Calculated properties

crystal & symmetry & functional & volume [Å³ per atom] \\
\hline
intermetallic Rh5Pd & P4/mmm, No. 123 & DFT-PBEsol & 13.7 \\
TiV3N & P4/mmm & DFT-PBEsol & 12.3 \\
Rb2PBr5 & I4mm, No. 107 & DFT-PBEsol & 34.4 \\
intermetallic Ru3PtCu2Al2 & Fmmm, No. 69 & DFT-PBEsol & 13.0 \\
Y6As2P3Bi & C2 & PET-OMAD-S (machine-learned potential) & 23.9 \\
copper zinc zirconium selenide (Cu2ZnZrSe4) & I-42m, No. 121 & PET-OMat-S (machine-learned potential) & 23.6 \\
ordered Cd0.2Zn0.8Te & I-4, No. 82 & DFT-PBEsol & 29.0 \\
intermetallic NiPdCuSn & F-43m, No. 216 & DFT-PBEsol & 14.1 \\
ordered CdS0.75Te0.125Se0.125 & Pm, No. 6 & DFT (LDA) & 25.5 \\
calcium zinc ruthenium oxide (CaZn3RuO6) & R-3c, No. 167 & SevenNet-l3i5 (machine-learned potential) & 12.6 \\
Co5Cu & P-6m2 & MEAM (force field) & 11.2 \\
SbAlO3 & R3m, No. 160 & OFR2 & 11.3 \\